DFT results

HgZnC4N4Se4 (P1) was studied in HSE, where its calculated widest band gap in the vicinity of the Fermi level equals 3.553 eV and its calculated gap between the highest occupied and lowest unoccupied levels equals 3.553 eV.